Calculated properties

Hf-terminated SrHfO3 (101)/Ag (111) interface
functional: r2SCAN+rVV10
remark: this method failed a lab check: a work of adhesion's change between two substrates
work of interfacial separation per unit area: 0.94 J/m²
W_ad (capped at 2γ_metal): 0.94 J/m²
equilibrium contact angle: 104 °

Amm2 KNbO3(100) on Pm-3m SrZrO3(100)
functional: r2SCAN+rVV10
interface separation energy: 1.02 J/m²
minimum atom–atom distance between film and substrate: 2.18 Å
interfacial dipole: -1.45 eV

LiCl (100) covered by YRh2 (100)
functional: r2SCAN+rVV10
remark: this method failed a lab check: work of separation
interface separation energy: 0.66 J/m²

SnNb2O6 (100) covered by La10Si8O3 (10-10)
functional: r2SCAN+rVV10
minimum atom–atom distance between film and substrate: 2.34 Å
interfacial dipole: -1.32 eV